{"formula": "perovskite-phase SrHfO3 with 1 strontium substituted for hafnium and 1 oxygen vacancy for every 8 formula units", "case": "lowest arrangement found, stress-free, space group P1", "xc": "HSE06 on r²SCAN+rVV10 geometries", "remark": "not checked against measurements", "computed band gap [eV]": 3.98}
{"formula": "ZrO2, polar orthorhombic Pca21 structure, O sublattice 3.12% vacant with no charge compensation", "case": "stress-free, Zr32O62 cell, lowest unconstrained path found for polarization reversal in 32 formula units", "xc": "HSE06 on r²SCAN+rVV10 geometries", "computed band gap (at the transition state) [eV]": 1.99}
{"formula": "monoclinic Hf0.5Zr0.5O2, space group P21/c, with Ce substituted on 6.25% of the cation sublattice", "case": "clamped to the polar phase's (111) plane at 0% biaxial strain, in its own lowest orientation, one quasi-random Hf15Zr15Ce2O64 cell", "xc": "HSE06 on r²SCAN+rVV10 geometries", "remark": "not checked against measurements; the monoclinic phase is strongly distorted", "computed band gap (counting any defect levels) [eV]": 4.14}
{"formula": "Ti-substituted Pca2₁ Hf0.5Zr0.5O2, 12.5% of cation sites", "case": "(111) film at 0% biaxial strain, one quasi-random Hf14Zr14Ti4O64 cell", "xc": "HSE06 on r²SCAN+rVV10 geometries", "remark": "not checked against measurements", "computed band gap (counting any defect levels) [eV]": 4.61}
{"formula": "perovskite-phase SrTiO3 with Ba occupying 3 of the Sr sites in 4 formula units", "case": "lowest arrangement found, (001) film at -3% biaxial strain, space group P4mm", "xc": "DD-PBE0 on r²SCAN+rVV10 geometries", "remark": "not checked against measurements; for one orientation of the dopants", "computed band gap [eV]": 3.44}
{"formula": "layered hexagonal phase of Zn0.67Mg0.33O with a beryllium cation fraction of 16.7%, constrained to stay flat", "case": "stress-free, one quasi-random Zn24Mg16Be8O48 cell", "xc": "r2SCAN", "remark": "the same calculation in HSE06 missed its lab check", "computed band gap (counting any defect levels) [eV]": 2.46}
{"formula": "perovskite-phase BaZrO3 with Ca occupying 1 of the Ba sites in 8 formula units", "case": "stress-free, space group Pm", "xc": "HSE06 on r²SCAN+rVV10 geometries", "remark": "not checked against measurements", "computed band gap [eV]": 4.83}
{"formula": "polar Pca2₁ phase of HfO2 with 3.12 cat.% Mg and compensating vacancies on 1.56% of O sites", "case": "stress-free, one quasi-random Hf31MgO63 cell, lowest unconstrained path found for polarization reversal in 32 formula units", "xc": "HSE06 on r²SCAN+rVV10 geometries", "computed band gap (at the transition state) [eV]": 5.50}
{"formula": "wurtzite Al0.67Sc0.33N alloyed with Ga at 8.33% of the cation sites", "case": "(0001) film at -1% biaxial strain, one quasi-random Al28Sc16Ga4N48 cell", "xc": "HSE06 on r²SCAN+rVV10 geometries", "remark": "this method missed its lab check", "computed band gap (counting any defect levels) [eV]": 4.80}
{"formula": "wurtzite Al0.75Sc0.25N with P on 2.08% of the anion sites", "case": "stress-free, one quasi-random Al36Sc12PN47 cell", "xc": "r2SCAN", "remark": "the same calculation in HSE06 missed its lab check", "computed band gap (counting any defect levels) [eV]": 3.28}
{"formula": "monoclinic HfO2, space group P21/c, with Ce substituted on 6.25% of the cation sublattice", "case": "clamped to the polar phase's (001) plane at 0% biaxial strain, in its own lowest orientation, one quasi-random Hf30Ce2O64 cell", "xc": "HSE06 on r²SCAN+rVV10 geometries", "remark": "not checked against measurements", "computed band gap (counting any defect levels) [eV]": 4.17}
{"formula": "layered hexagonal phase of AlN with an erbium cation fraction of 8.33%, constrained to stay flat", "case": "stress-free, one quasi-random Al44Er4N48 cell", "xc": "HSE06 on r²SCAN+rVV10 geometries", "remark": "this method missed its lab check; 4f levels left out", "computed band gap (counting any defect levels) [eV]": 4.13}